DFT results

compound  space group  case  functional  remark  result
HfZrO4  Pc  La on Hf's site next to W on Hf's site, an ordered alloy, in its lowest form at each charge  HSE  the supercell may bias an open shell's anisotropy; its two charges lie on unlike sites or axes; it may have changed its form; not checked against measurements  ε(0/-1) − E_VBM at +2% biaxial (001) strain 3.773 eV
decomposition of CH3CH2OH* to CH3CHOH* + H* over Mo(110) in the presence of coadsorbed cyclopentadienyl (Cp) at 2.3 nm⁻²  -  periodic surface cell of 1.75 square nanometres  r2SCAN+rVV10//rev-vdW-DF2  not checked against measurements  reaction energy for separately adsorbed reactants and products -0.55 eV
In-Ga-O in the amorphous phase (In:Ga at. ratio 1:5)  -  O atom (bonded to 3 Ga at 1.83 to 2.30 Å), pristine structure from quench run 6  r2SCAN with semicore states  such values missed their lab check; a learned potential made the glass  ¹⁷O QCC (C_Q) 5.57 MHz
In-Zn-O in the amorphous phase (In:Zn at. ratio 1:5)  -  Zn atom (bonded to 4 O; 3.33 Å from the defect) at interstitial H (charge -1; as H on metal; nearest metals Zn at 1.7 Å, Zn at 1.7 Å, Zn at 2.1 Å, Zn at 2.6 Å and In at 3.1 Å)  r²SCAN  not checked against measurements; a learned potential made the glass; usually not the lowest form at this charge; without the cell's charged background, about 0.2 eV higher per unit of positive charge; with the core hole its sign may differ  Zn 1s XPS binding energy shift (initial-state approximation) referenced to the mean of all Zn sites in the defect-free film -0.40 eV; ΔEB(Zn 1s, initial state) with respect to the same site in the defect-free cell 0.07 eV
ZnTe  F-43m  Si_Te, q = -2, without phonon-carrier scattering  HSE06 (partly with r2SCAN force constants) + T-matrix and Boltzmann transport  the same calculation in r2SCAN missed its lab check on dopants that give free carriers; the defect's scattering is probably a little low; the change in the bonds probably reaches beyond the atoms calculated  n_defect for a 10% reduction in κL at 300 K 2.9e+19 cm⁻³; n_defect for a 50% reduction in κL at 300 K 4.2e+20 cm⁻³
layer of Zr atoms on the Al-terminated (110) facet of D0₂₃-type ZrAl3  -  periodic surface cell of 1.47 square nanometres  optB88-vdW//rev-vdW-DF2  not checked against measurements  mean formation energy per adsorbate at 0.7 per nm², against Zr(s) 0.56 eV; mean formation energy per adsorbate at 9.5 per nm², against Zr(s) 0.15 eV; mean formation energy per adsorbate at 10.9 per nm², against Zr(s) 0.13 eV; mean formation energy per adsorbate at 13.6 per nm², against Zr(s) 0.14 eV; mean formation energy per adsorbate at 16.3 per nm², against Zr(s) 0.21 eV
hydrogenated amorphous silicon carbide (SiC:H) with 42% H (modelled as Si40C44H60)  -  reaction Si-C + CH3OH → Si-OCH3 + H-C of one molecule with one Si-C bond, mean over 3 typical bonds  r2SCAN on r2SCAN+rVV10 geometries  the same calculation in r2SCAN+rVV10 missed its lab check on reaction energies; the glass is a bond-switching model  ΔEr with respect to the isolated gas molecule and the empty glass host (exothermic if < 0) 1.37 eV
H interstitial in amorphous In-Ga-Mg-O (In:Ga:Mg = 1:1:1)  -  Fermi level at the conduction band edge, relative to ½H2  HSE06 (relaxed in HSE06)  a learned potential made the glass; not checked against measurements; some of its traps are shallow in r2SCAN, and may ionise in a larger cell  root-mean-square deviation of the formation energy from its site average, charge -1 0.41 eV
reaction Rh(CH2CHCHCH2)Cp(g) + 1/2 CH3OH(g) → Rh(s) + CpH(g) + CH2CHCHCH2(g) + 1/2 HCHO(g)  -  -  RPBE//rev-vdW-DF2  this method missed its lab check, putting depositions too far uphill  ZPE-uncorrected reaction energy (electronic energies only) 0.33 eV; Gibbs free energy change at 200 °C for gaseous reactants and products each at 1 bar -0.62 eV; Gibbs free energy change at 300 °C for gaseous reactants and products each at 1 bar -0.80 eV; Gibbs free energy change at 400 °C for gaseous reactants and products each at 1 bar -0.98 eV
fourth transition state in the aqueous cleavage of the Si-N bond of Si(NH2)3-NHBH2 (a cluster model of SiBN) by water (helped by H3PO4)  -  3 further explicit waters, etchant at 1 mol/L, associative path; at this point: Si-O forms and H transfer  B3LYP-D4/C-PCM  -  Si–N_LG distance (LG: leaving group) 1.736 Å; absolute value of the imaginary frequency 106 1/cm; length of the forming Si–O bond 2.899 Å; ∠(forming bond, bond to LG) 168 degrees
aqueous Nb-O scission with F⁻ as the etching species (NbO(OH)2-ONbO(OH)2 cluster for Nb2O5)  -  pathway with the entering group first bound to the metal, at 1 M etchant with 3 more explicit waters  ωB97M-V/C-PCM//B3LYP-D4  this method missed its lab check; no saddle was found, so a constrained structure stands in for it; includes the metal's uptake of water; the metal may hold too few waters; forms with a further bridge, which can be much lower, were left out  Gibbs energy at 25 °C of the second transition state, where the niobium–oxygen bond breaks, referenced to infinitely separated reactants -49.0 kJ/mol
zinc-blende SiGe  -  Pd_Si, an ordered alloy, charge +1, spin 1/2, about C3v symmetry, nucleus: Si with 4 Ge at 2.39 to 2.41 Å, 6.19 Å from the atom with the most spin, mean of 3 alike  HSE  sensitive to the k-mesh; the isotropic part lacks core polarization  ²⁹Si principal hyperfine coupling constant (smallest in magnitude) -13.5 MHz; median-magnitude eigenvalue of A(²⁹Si) -14.1 MHz; ²⁹Si HF tensor principal value Aii (largest in magnitude) -26.9 MHz